DFT results

At the HSE06 hybrid DFT level, interstitial Fe (Fe$_{i}$) in GaN (remark: a lower state may be missing; a further charge may be stable; this method missed its lab check) shows a lower limit of the stable charge states of 0.00 e.

According to LAK on r2SCAN geometries, a Ga atom (bonded to 5 O; to 4 O without the defect; 2.41 Å from the defect) at interstitial H (charge +1; as a hydroxyl; nearest metals Ga at 2.4 Å, In at 2.6 Å, Ga at 2.8 Å, Ga at 2.9 Å and Zn at 3.0 Å) in amorphous form of InGaZnO$_{4}$ (remark: such values missed their lab check; a learned potential made the glass; includes a lasting rearrangement of the glass) has a C_Q (e²qQ/h) of ⁷¹Ga of 22.4 MHz.